We ran PBEsol on rhombohedral BiIn$_2$FeO$_6$ in R3 (remark: not the ground state) and found that its net moment is 0.5 μB per atom.
When VTe2 in P63mc (at 1 GPa) is calculated with HSE06 (remark: doubtful), the net moment is 0.5 μB per atom.
We ran OFR2 on tetragonal HfFeBC in P4/nmm (biaxial ε$_∥$ = +4.5%, (001) plane) (remark: not the ground state) and found that its net moment is 0.3 μB per atom.
When trigonal Ba$_3$NbFe$_2$S$_9$ in P-3m1 (under 1 GPa) is calculated with HSE06, the net moment is 0.7 μB per atom.
When monoclinic CdMnS$_2$ in Cm (biaxial ε$_∥$ = +1%, (100) plane) is calculated with HSE06, the net moment is 0.0 μB per atom.
When cubic MnAl in Pm-3m (biaxial ε$_∥$ = +1%, (110) plane) is calculated with rSCAN, the net moment is 1.6 μB per atom.
When orthorhombic Mn$_5$Pt in Cmmm (shear strain of +3.38% between the [001] and [100] directions) is calculated with LDA, the net moment is 0.0 μB per atom.
When AgCrTe2 in Cm is calculated with rMS-RPBEl (remark: not the ground state), the net moment is 0.0 μB per atom.
We ran PBEsol+SOC on hexagonal Hf$_4$CrC$_2$Te in P-6m2 and found that its net moment is 0.3 μB per atom.
When MnV2B4 in Immm (on the lattice of MnFe2B4) is calculated with r2SCAN+rVV10, the net moment is 0.3 μB per atom.
In experiments on unstrained GdCuSi (AlB2 type, P6/mmm), the saturation moment per atom is 2.3 μB. We ran r²SCAN on GdCuSi in P63/mmc (-4.5% biaxial strain in the (10-10) plane) and found that its net moment is 2.4 μB per atom.
When cubic BaCrSe$_3$ in Pm-3m (using the BaMoSe$_3$ cell parameters) is calculated with AM05, the net moment is 0.5 μB per atom.
When CrRhPtPd in P4mm is calculated with HSE06, the net moment is 0.0 μB per atom.
When monoclinic Rb$_4$IrO$_4$ in C2/m is calculated with LDA, the net moment is 0.3 μB per atom.
We ran r²SCAN on EuTaO4 in C2/c and found that its net moment is 1.0 μB per atom.
We ran BEEF-vdW on CrAg4 in P-1 and found that its net moment is 0.0 μB per atom.
We ran HSE06 on trigonal Cs$_3$ErV$_2$O$_8$ in P-3m1 and found that its net moment is 0.2 μB per atom.
When Ta3Mn8Mg in P3m1 is calculated with r²SCAN, the net moment is 0.6 μB per atom.
We ran LDA on rhombohedral LiOsF$_6$ in R-3 and found that its net moment is 0.4 μB per atom.
When cubic MnRuFeAl in F-43m is calculated with optPBE-vdW (remark: not the ground state), the net moment is 0.5 μB per atom.
When trigonal Hf$_4$VSSe$_9$ in P3m1 is calculated with rVV10, the net moment is 0.1 μB per atom.
We ran BEEF-vdW on Fe2Co5Ni3 in P3m1 and found that its net moment is 1.5 μB per atom.
We ran LAK on cubic Co$_2$O$_3$ in Ia-3 (using the Mn$_2$O$_3$ cell parameters) and found that its net moment is 1.0 μB per atom.
We ran HSE06 on trigonal SrOsFeSe$_6$ in P-31m (remark: not the ground state; doubtful: the cells may differ in a second way, such as a distortion that only some of them made, so their differences needn't come from the stated change) and found that its net moment is 0.4 μB per atom.
When cubic IrCo$_3$ in Pm-3m is calculated with r2SCAN+SOC, the net moment is 1.7 μB per atom.
We ran PBEsol on tetragonal Ni$_4$Au$_5$ in I4/mmm and found that its net moment is 0.1 μB per atom.
We ran HSE06 on MnFePtCo in Imm2 (-2.4% uniaxial strain along [100]) (remark: doubtful: it relaxed to a cell whose proportions differ from the given one's by over 8%) and found that its net moment is 0.0 μB per atom.
We ran HSE06 on monoclinic BaEu$_2$Cu$_6$Al$_3$ in C2/m and found that its net moment is 1.2 μB per atom.
When monoclinic SrMg$_2$NiF$_8$ in P2/m (120° spin spiral) is calculated with PBEsol, the net moment is 0.0 μB per atom.
We ran r²SCAN on rhombohedral Hf$_2$Mn$_3$Fe in R-3m and found that its net moment is 0.9 μB per atom.
We ran PBEsol on trigonal BaRhSO$_6$ in P312 (shear strain of +1.5% between the [0001] and [11-20] directions) and found that its net moment is 0.1 μB per atom.
When In2MnZnF6 in Fm-3m is calculated with HSEsol, the net moment is 0.5 μB per atom.